Crystal & Symmetry & Case & Functional & Remark & γ$_{surf}$ [J m⁻²] \\
\hline
Ce$_{3}$SiS$_{2}$ & Immm & (010) surface & r2SCAN+rVV10 & - & 0.9 \\
lead yttrium titanium oxide (PbY$_{4}$Ti$_{3}$O$_{14}$) & R$\bar{3}$m & (10$\bar{1}$1) surface & DFT-r2SCAN & may be polar & 1.3 \\
MgCuAs & Pnma & (101) surface & DFT-r2SCAN & - & 0.8 \\
SnBe$_{2}$GeP$_{4}$ & I$\bar{4}$ & (110) surface & DFT-r2SCAN & - & 1.0 \\
Zn$_{2}$Si$_{2}$Sb$_{3}$P & C2 & (31$\bar{1}$) surface & DFT-r2SCAN & may be polar & 0.7 \\
Li-Ag-Zn compound Li$_{3}$AgZn & R3m & (10$\bar{1}$1) surface & DFT-r2SCAN & - & 0.7 \\
MgK$_{2}$SiO$_{4}$ & Pca2$_{1}$ & (201) surface & DFT-r2SCAN & - & 0.9 \\
Sc-Zr-Ga compound Sc$_{5}$Zr$_{5}$Ga$_{6}$ & Amm2 & (011) surface & DFT-r2SCAN & - & 1.5 \\
K$_{3}$SbSeS$_{3}$ & R3c & (11$\bar{2}$0) surface & DFT-r2SCAN & - & 0.2 \\
manganese arsenide (Mn$_{3}$As$_{2}$) & C2/m & (20$\bar{1}$) surface & DFT-r2SCAN & - & 0.8 \\
Th-Hg-Pb compound Th$_{2}$HgPb$_{5}$ & Pbam & (201) surface & DFT-r2SCAN & - & 0.6 \\
scandium titanium nitride (ScTiN$_{2}$) & R$\bar{3}$m & (10$\bar{1}$4) surface & DFT-r2SCAN & - & 1.4 \\
Ag2GeS3 & Cmc21 & (310) surface & r2SCAN+rVV10 & perhaps lowered by a distortion & 0.5 \\
Nb$_{5}$Si$_{2}$As & I4/mcm & (211) surface & r2SCAN+rVV10 & - & 2.6 \\
MgSO$_{3}$ & R$\bar{3}$ & (02$\bar{2}$1) surface & DFT-r2SCAN & - & 0.5 \\
strontium indium ruthenium oxide (Sr$_{2}$InRuO$_{6}$) & P2$_{1}$/c & (101) surface & DFT-r2SCAN & - & 1.6 \\
LaPO & Cmcm & (021) surface & DFT-r2SCAN & - & 0.5 \\
Hf3Pd4As4 & Immm & (121) surface & DFT-r2SCAN & - & 0.7 \\
D8m V$_{5}$Si$_{3}$ & - & (321) surface & DFT-r2SCAN & - & 2.7 \\
Th2Tl & I4/mcm & (321) surface & DFT-r2SCAN & - & 1.2 \\
Hf-Rh-Cd compound Hf$_{2}$Rh$_{3}$Cd & P$\bar{3}$m1 & (11$\bar{2}$0) surface & DFT-r2SCAN & - & 1.7 \\
hafnium vanadium oxide (HfVO$_{4}$) & P2/c & (010) surface & DFT-r2SCAN & - & 1.0 \\
Co-Ir compound Co$_{5}$Ir$_{3}$ & C2/c & (221) surface & DFT-r2SCAN & - & 2.3 \\
hafnium chromium carbide (Hf$_{2}$Cr$_{2}$C$_{3}$) & C2/m & (101) surface & r2SCAN+rVV10 & - & 2.4 \\
RbBSe$_{3}$ & P2$_{1}$/c & (22$\bar{1}$) surface & DFT-r2SCAN & - & 0.2 \\
Ca3Al2O6 & R3 & (10-11) surface & r2SCAN+rVV10 & - & 1.3 \\
zinc zirconium titanium oxide (Zn$_{16}$ZrTi$_{7}$O$_{32}$) & C2/m & (22$\bar{1}$) surface & DFT-r2SCAN & - & 1.0 \\
nickel manganese telluride (Ni$_{2}$MnTe$_{3}$) & P2$_{1}$/m & (10$\bar{1}$) surface & r2SCAN+rVV10 & - & 0.2 \\
Th-Ag compound ThAg$_{2}$ & P6/mmm & (11$\bar{2}$2) surface & r2SCAN+rVV10 & - & 1.4 \\
Ca7Mg(O2)8 & P1 & (011) surface & DFT-PBEsol & - & 0.7 \\
Ti3Zn2O & P4132 & (110) surface & DFT-r2SCAN & - & 2.0 \\
barium niobium oxide (Ba$_{2}$Nb$_{15}$O$_{32}$) & R$\bar{3}$ & (10$\bar{1}$1) surface & DFT-r2SCAN & - & 1.3 \\